Simulation summary

InGaO3 in Cmc21 by rev-vdW-DF2 -> 50th-percentile optical transition energy 7.720 eV